DFT results

r2SCAN meta-GGA gives VNiGa2 (P4/mmm) a unit-cell parameter a of 2.722 Å, a lattice parameter c of 6.935 Å, a ρ_calc of 8.052 g cm⁻³, an avg. NN distance rNN of 2.541 Å and a smallest interatomic separation of 2.489 Å.

DFT-LDA gives the (0001) surface of Sr4Pt2Au (R-3m) (8.5 Å film) a vacuum work function of 2.71 eV.

HSE06 hybrid DFT predicts that a neutral vacancy on the Cu sublattice (V_Cu) (next to 6 Al and 3 Y) in YCuAl (P-62m) (27-atom host supercell) has a density of states within about 0.4 eV of the Fermi energy of 0.448 states/eV per atom.

r2SCAN meta-GGA gives a film, in (10-10) orientation, of Fe2Ge (around 11 Å in thickness) a density of states within about 0.2 eV of the Fermi energy of 0.605 states/eV per atom, a spin polarization around the Fermi energy of -48.61 % and a largest on-site spin moment of 2.788 μ_B.